1. AuAsI (space group P-1): r2SCAN+rVV10 density ρ 7.31 g/cc, energy relative to competing phases 32 meV/atom, cohesion energy 2.84 eV/atom
2. cubic LaZrN<sub>2</sub> (space group Fd-3m): DFT-r2SCAN smallest principal value of ħω_p 4.67 eV, second-largest principal plasma energy ħω_p as a fraction of the largest 1, fraction of incident solar radiation absorbed by a flat surface 42 %, visible light transmission (VLT) at 10 nm film thickness 86 %, localised surface plasmon Q factor (−ε<sub>1</sub>/ε<sub>2</sub>) for 633 nm light 1.20, reflectivity R(λ = 633 nm) 51 %
3. Ni3C (space group R-3c): DFT-r2SCAN magnetic moment 0.00 μB per atom
4. rhombohedral Cs<sub>6</sub>ZnTl<sub>6</sub>Ge<sub>6</sub> (space group R-3m): Boltzmann equation in the hybrid HSE06 off-diagonal fraction κ<sub>OD</sub>/κ<sub>L</sub> at 300 K from phonon Boltzmann transport at the HSE06 level 43.76 %, ratio of maximum to minimum directional lattice thermal conductivity at 300 K from the Boltzmann transport equation with HSE06 1.46, κ<sub>L</sub> along the lowest-κ direction at 300 K (HSE06, BTE) 0.14 W/mK, HSE06 mean relative line width of the phonon modes at 300 K from the Peierls-Boltzmann equation 7.78 %, HSE06 lattice thermal conductivity κ<sub>lat</sub> at 300 K, averaged over x, y and z 0.18 W/mK
5. ReB2-type ruthenium diboride (space group P6<sub>3</sub>/mmc), (21-30) surface: DFT-r2SCAN E<sub>surf</sub> 2.66 J m⁻²
6. Sn2Ge (space group P43212), temperature: 300: DFT-HSE06 κ<sub>L</sub> along the highest-κ<sub>L</sub> direction (BTE, HSE06, 300 K) 7.09 W/mK, isotropic average of κ<sub>l</sub> at 300 K in the absence of isotopic disorder (HSE06 Boltzmann transport calculation) 6.27 W/mK, proportion of heat-carrying phonon scattering due to 4-phonon interactions at 300 K (Peierls-Boltzmann equation, HSE06 hybrid functional) 10.2 %, phonon mean free path at 50% cumulative lattice thermal conductivity at 300 K (BTE, HSE06) 334.6 nm, lattice thermal conductivity along the a axis at 300 K from the Boltzmann transport equation with HSE06 7.09 W/mK, lattice thermal conductivity κ<sub>b</sub> at 300 K from HSE06 BTE calculations 7.09 W/mK
7. tetragonal Zn<sub>3</sub>Al (space group P4/mmm): r2SCAN, from the Fermi surface directionally averaged Drude plasma energy 11.30 eV
8. orthorhombic beryllium silicate (space group Pmn2<sub>1</sub>): DFT-r2SCAN highest principal lattice thermal conductivity (LTC) at 300 K from an r2SCAN phonon BTE calculation 86.87 W/mK